Computed values

## Ca2Co3Si4 (#72)
PBE results
formation energy: -0.51 eV per atom

## Mg2Zn5O7 (#160)
PET-OMAD-S+D3(BJ) (machine-learned potential) results
volume: 11.6 Å³ per atom